Calculated properties

* monoclinic In2Se (110) (C2/m, no. 12), 7.8 Å film: DFT-PBEsol density of electronic states g(E) within roughly 0.2 eV on either side of the Fermi level 0.255 states/eV per atom
* monoclinic ordered In0.4Al0.6P0.4Sb0.6 (Cm, no. 8): HSE12 calculated widest DOS gap near the Fermi level EF 0.643 eV, calculated energy of the lowest unoccupied state relative to the highest occupied state 0.643 eV
* tetragonal HgS (101) (P4_2/mnm, no. 136), 14.4 Å film: r2SCAN+D3(BJ) E_vac − E_CBM 4.01 eV
* Rb4K4Ag4As3P (Cm): GAM harmonic average of the effective mass of holes over crystal directions 2.431 m₀
* monoclinic ordered Cu2MgSi0.5Ge0.5Se1.5S2.5 (Cm, no. 8): DFT (LDA) (remark: doubtful: it includes the strain energy of another functional's geometry) ΔE_mix vs. Amm2 Cu4Mg2SiGeS8 and Amm2 Cu4Mg2SiGeSe8 3.802 meV atom⁻¹
* trigonal AuCu5Sn4Bi2 (P3m1, no. 156), silver dopant on a bismuth site (AgBi) (next to 6 Cu), 1 in 6: r2SCAN+SOC density of electronic states g(E) within roughly 0.4 eV on either side of the Fermi level 0.342 states/eV per atom
* orthorhombic BaMgAl2Si (Imm2, no. 44): DFT-r2SCAN density of electronic states g(E) within roughly 0.2 eV on either side of the Fermi level 0.252 states/eV per atom
* trigonal Ba3Sc2WO9 (P-3m1, no. 164): DFT-PBEsol calculated widest DOS gap near the Fermi level EF 2.462 eV, calculated energy of the lowest unoccupied state relative to the highest occupied state 2.462 eV
* tetragonal La4SnSe3 (I4/mmm, no. 139): DFT-PBEsol minimum optical phonon frequency ω_min at the Γ point (imaginary modes negative) 65.43 1/cm
* trigonal CsSrSbBr6 (11-20) (P312, no. 149), 11.4 Å film: DFT-r2SCAN (remark: doubtful: the cells may differ in a second way, such as a distortion that only some of them made, so their differences needn't come from the stated change) E_vac − E_CBM 3.85 eV
* rhombohedral Ti5Al2C3 (R-3m, no. 166), vanadium dopant on an aluminum site, 1 in 8: DFT-PBEsol substitution energy E_sub 2.07 eV
* rhombohedral Nb3WC4 (11-20) (R-3m, no. 166), 4.7 Å film: PET-OMat-S (machine-learned potential) surface energy γ 2.63 J m-2